Simulation summary

Oxygen incorporated on the carbon sublattice (O$_{\mathrm{C}}$) in 4H-carborundum (P6$_3$mc) (polytype 4H, site C_h, q = +1, unpaired electrons: 1, N$_{def}$ = 1E20 cm^-3, carrier scattering excluded, direction-averaged) was studied in PBEsol (partly with r2SCAN force constants) + T-matrix and Boltzmann transport (remark: the same calculation in r2SCAN missed its lab check on dopants that give free carriers; the defect's scattering is probably a little low; leaves out scattering by the defect's spin or reorientation; from a small supercell, whose images affect the defect strongly), where its reduction in lattice thermal conductivity at 300 K equals 58 % and its extra thermal resistivity at T = 300 K equals 3.2 m K/kW.